{"compound": "one Mo atom filling a single Ni vacancy 2.1 Å beneath the Al/Ni-terminated (110) facet of NiAl", "method": "rev-vdW-DF2", "height h of Mo above the top atoms of the bare surface [Å]": -2.03, "Δr(Mo) relative to the lattice site [Å]": 0.12, "shortest Mo–Al distance [Å]": 2.56, "shortest Mo–Ni distance [Å]": 2.79, "Mo Bader charge [e]": -1.87, "maximum relaxation distance of any host atom [Å]": 0.16}